## spinel Co₂TiO₄ (space group Fd3̄m)
PBE results
calculated energy band gap: 0.00 eV

## SnPb2SeTe2 (space group P-3m1), +2.4% uniaxial strain along [11-20]
PBE0 results
calculated energy band gap: 0.93 eV

## Al₂AsSb (space group P4̄m2), +1% biaxial strain in the (001) plane
LDA results
calculated energy band gap: 0.62 eV

## CdSnGe₂O₇ (space group C2)
PBE results
calculated energy band gap: 2.00 eV

## Pb₂HfTiO₆ (space group Fm3̄m)
PBE+U results
calculated energy band gap: 2.56 eV

## In₃NTe₃ (space group P6̄2m)
LDA results
calculated energy band gap: 0.00 eV

## LaLuCO (space group R3m), +3% uniaxial strain along [0001], other dimensions held
LDA (VWN) results
calculated energy band gap: 0.20 eV

## Ni3Pd (space group Fm-3m)
r2SCAN results
calculated energy band gap: 0.00 eV

## trigonal Te, -1% biaxial strain in the (0001) plane
PBE results
remark: doubtful: the gap is so narrow that the bands may be crossed or inverted
calculated energy band gap: 0.11 eV
experimental value: unstrained Te (hexagonal, P3121): band gap = 0.32 eV (electrical conductivity)

## TiSnSe₄, nanosheet, on the lattice of HfSnSe4
WC results
calculated energy band gap: 0.00 eV

## CuPt-ordered GaAlAs₂
r²SCAN+rVV10 results
calculated energy band gap: 1.10 eV

## Si4GeC3 (space group P-43m), +2% uniaxial strain along [111], other dimensions held
LDA results
calculated energy band gap: 0.00 eV

## RbPF₆ (space group R3̄)
WC results
calculated energy band gap: 7.65 eV

## SnGeO₂ (space group P4/nmm), +1.6% biaxial strain in the (001) plane
r²SCAN+rVV10 results
calculated energy band gap: 1.09 eV

## LiAlTi₂O₆ (space group Pmm2)
HSE06 results
calculated energy band gap: 4.64 eV

## Ti₃InN (space group Pm3̄m), +2.25% uniaxial strain along [110]
HSE03 results
calculated energy band gap: 0.00 eV

## orthorhombic TiNiSi (space group Pnma), -1.5% biaxial strain in the (010) plane
r2SCAN results
calculated energy band gap: 0.00 eV

## Pb₃Sn₂Se₂Te₃ (space group I4mm), +3% uniaxial strain along [110], other dimensions held
r2SCAN results
remark: doubtful: the k-points may have missed a band edge, or a crossing of bands
calculated energy band gap: 0.42 eV

## LuSiGeNbO8 (space group I-4m2)
r2SCAN results
calculated energy band gap: 3.34 eV

## TiCr₃O₆ (space group R3)
PBE results
calculated energy band gap: 0.00 eV

## HgMgSeTe (space group Pmm2)
HSE06 results
calculated energy band gap: 1.25 eV

## Ti₂Ag (space group I4/mmm), +1% biaxial strain in the (001) plane
PBE results
calculated energy band gap: 0.00 eV

## Li₅AgO₂S (space group P4/mmm), +1.5% uniaxial strain along [100], other dimensions held
optB88-vdW results
calculated energy band gap: 2.38 eV

## ZnRuP₂ (space group R3m)
PBE results
calculated energy band gap: 0.00 eV

## cubic HfO₂ (space group Fm3̄m)
optB88-vdW results
calculated energy band gap: 3.81 eV
experimental value: HfO2 (phase not stated): band gap = 5.5 eV (approximate)

## Mn2PBr (space group P3m1), on the lattice of Mn2PI
LDA results
calculated energy band gap: 0.00 eV

## Cs2LiScCl6 (space group Fm-3m), at 4 GPa
PBE0 results
calculated energy band gap: 6.18 eV

## TiRuIrAl (space group P4mm), +2% uniaxial strain along [110], other dimensions held
PBEsol results
calculated energy band gap: 0.00 eV

## TaWRe₂P₄ (space group Amm2)
AM05 results
calculated energy band gap: 0.00 eV

## Hf₂Si₃C₃Sn₂ (space group R3m), on the lattice of Ge2Si3C3Sn2
PBEsol results
calculated energy band gap: 0.00 eV

## TaSn₃Se₈, nanosheet, +1% biaxial strain in its plane
r2SCAN results
calculated energy band gap: 0.00 eV

## Sn₄Se₅S₃ (space group Cm), -2% biaxial strain in the (010) plane
HSE06@PBE results
calculated energy band gap: 1.03 eV